Simulation summary

## triclinic As₁₆Ba₇S₃₂Zn (#1)
HSEsol results
calculated band gap E_g: 2.21 eV

## C6H4B2N2SeCl6 (C2/c)
r²SCAN results
electronic part of the relative permittivity at the r²SCAN level: 3.23

## BeGeP2 (I-42d), (102) surface
r²SCAN results
surface energy per unit area: 1.18 J/m²

## tetragonal thallium monoselenide
r²SCAN+rVV10 results
modulus of rigidity: 15 GPa
elastic modulus (E): 40 GPa

## CsOsRe2Se4Cl3 (Cc), As on Se's site
the study of a defect (r²SCAN+rVV10, against HSE06's band edges) results
E_form (mid-gap Fermi level, growth conditions favoring the defect): 1.53 eV

## Ta3AsTe3 (P63/m), (21-30) surface
r²SCAN+rVV10 results
surface energy per unit area: 1.09 J/m²

## orthorhombic BGd (#63)
r²SCAN+rVV10 results
V/N: 18.8 A^3/atom

## orthorhombic AlIrSr₂ (#38)
r²SCAN results
net magnetic moment μ: 0.00 μB/atom